Computed values

ordered Hf$_{0.5}$Zr$_{0.5}$O$_2$ [Pc], N–N complex (N$_\text{O}$–N$_\text{O}$), ordered alloy, lowest-energy configuration for each charge state
functional: DD-r²SCAN
remark: the supercell may bias an open shell's anisotropy; not checked against measurements
dΔE_f/dε for (001) in-plane biaxial strain (positive in tension), q = +3, ε$_F$ = 0 at the VBM: -257 meV/%
formation energy change per unit tensile strain under [100] uniaxial stress, q = +3, E$_F$ at the valence band maximum: -142 meV/%